When the reaction SiH2* → SiH* + H* (decomposition of an adsorbed fragment; the group's H moves to a surface Si atom that is bonded to its site) bridging neighbouring atoms of two dimers in one row (Si and Ge) on otherwise clean Si(001)-2×1 (2.36 nm² cell) is calculated with transition-state theory on rev-vdW-DF2//r2SCAN+rVV10 (remark: r2SCAN+rVV10 missed its lab check on barriers; a state with two lone dangling bonds may have a lower, spin-polarized form), the log10 of the rate constant in s⁻¹ at 400 °C is 8.4, the log10 of the rate constant in s⁻¹ at 600 °C is 9.5, the log10 of the rate constant in s⁻¹ at 800 °C is 10.2 and the log10 of the rate constant in s⁻¹ at 1000 °C is 10.7.
We ran transition-state theory on HSE06-D3(BJ)//r2SCAN+rVV10 with a ωB97M-V cluster correction on the etch step (*Si)GeHCl2 + HF(g) + H2O(g) → *SiH + GeHCl2F(g) + H2O(g) (HF breaking the last Ge-Si back bond, with H2O as the proton's relay) on Si(111) with a single hydrogen atom chemisorbed on each first-layer silicon atom (in-plane cell area of 1.15 nm²) (remark: r2SCAN+rVV10 missed its lab check on barriers) and found that its log10 k (k in s⁻¹, reaction from the adsorbed state, 25 °C) is -27.1, its log10 k (k in s⁻¹, reaction from the adsorbed state, 250 °C) is -10.9 and its log10 k (k in s⁻¹, reaction from the adsorbed state, 600 °C) is -2.2.
When the reaction O-H* + SiMe3(NHSiMe3) → O-SiMe2(NHSiMe3)* + CH4 (first ligand exchange) on a-SiO2 (4.1 OH/nm²) (simulation cell of area 1.45 nm²) is calculated with transition-state theory on HSE06-D3(BJ)//r2SCAN+rVV10 (remark: r2SCAN+rVV10 missed its lab check on barriers; one patch of a glass that a learned potential made), the base-10 logarithm of the forward reaction rate constant (s⁻¹) from the adsorbed complex at 100 °C is -7.1, the base-10 logarithm of the forward reaction rate constant (s⁻¹) from the adsorbed complex at 200 °C is -2.7, the base-10 logarithm of the forward reaction rate constant (s⁻¹) from the adsorbed complex at 300 °C is 0.1 and the base-10 logarithm of the forward reaction rate constant (s⁻¹) from the adsorbed complex at 400 °C is 2.2.
When the reaction O-H* + O-HfCl3* → (O)2HfCl2* + HCl (later ligand exchange; following O-H* + HfCl4 → O-HfCl3* + HCl; the grafted Hf is bonded to two O and one OH of the surface) on m-HfO2(-111) surface with mixed hydroxylation, 2.3 bridging and 2.3 terminal OH per nm² (surface supercell of 1.31 nm²) is calculated with transition-state theory on RPBE//r2SCAN+rVV10 (remark: r2SCAN+rVV10 missed its lab check on barriers; the products lie above the transition state), the log10 of the rate constant in s⁻¹ at 100 °C is -2.3, the log10 of the rate constant in s⁻¹ at 200 °C is 1.0, the log10 of the rate constant in s⁻¹ at 300 °C is 3.3 and the log10 of the rate constant in s⁻¹ at 400 °C is 4.8.
When the reaction HfCl4 → HfCl3* + Cl* (dissociative adsorption) on clean β-Ga2O3(010) (surface supercell of 1.37 nm²) is calculated with transition-state theory on ωB97M-V//r2SCAN+rVV10 (remark: r2SCAN+rVV10 missed its lab check on barriers), the log10 of the surface reaction rate constant in s⁻¹, starting from the adsorbed state, at 100 °C is 10.0, the log10 of the surface reaction rate constant in s⁻¹, starting from the adsorbed state, at 200 °C is 10.6, the log10 of the surface reaction rate constant in s⁻¹, starting from the adsorbed state, at 300 °C is 10.9 and the log10 of the surface reaction rate constant in s⁻¹, starting from the adsorbed state, at 400 °C is 11.1.